DFT results

compound	symmetry	method	average volume per atom [Å³ per atom]
AgAu<sub>2</sub>Sn	Pmm2	MACE-MPA-0 (machine-learned potential)	19.6